Computed values

a-HfO2 with a surface OH coverage of 6.7 per nm², reaction O-H* + Hf(NEtMe)4 → O-Hf(NEtMe)3* + HNEtMe (Hf(NEtMe)4 = tetrakis(ethylmethylamido)hafnium) at a full inhibitor layer of acetylacetone (enol) (bound by Hacac + OH* → C5H7O2* + H2O; 3.3 per nm²), less one molecule per cell,, surface cell area 1.19 nm², p = 10 Pa by transition-state theory on optB88-vdW//r²SCAN+rVV10 (remark: not checked against measurements; one patch of a glass that a learned potential made; with estimated vibrations) => log10(k_rev/s⁻¹) at 250 °C 13.0, log10 of the reaction probability per impingement at T = 250 °C -18.0